Simulation summary

1. O atom adsorbed on Ru(0001) at an O precoverage of 3.9 nm⁻², 1.02 nm² cell: rev-vdW-DF2 sum of net atomic Bader charges over the adsorbate -0.85 e, adsorbate-induced work function change 0.17 eV, highest harmonic wavenumber of the adsorbate 491 cm^-1
2. SiH3SiH2/Mo(110): rev-vdW-DF2 sum of net atomic Bader charges over the adsorbate -0.47 e, change in work function due to adsorption of one adsorbate per 1.12 nm² -0.17 eV, highest harmonic wavenumber of the adsorbate 2168 cm^-1